## interstitial O near the interface of amorphous Al2O3 on β-Ga2O3(-201), 0.7 Å into the β-Ga2O3 from interface 1, bonded to 1 Al + 1 Ga + 1 O at charge +1, bonded to 3 Al at charge -2
TASK results
remark: one site in one model; a metastable level in HSE06; the defect moves or rebonds away from this site; its depth differs with its charge; the same calculation in HSE06 missed its lab check
transition level above valence band of β-Ga2O3 (0/-1): 2.26 eV
transition level above valence band of β-Ga2O3 (-1/-2): 2.29 eV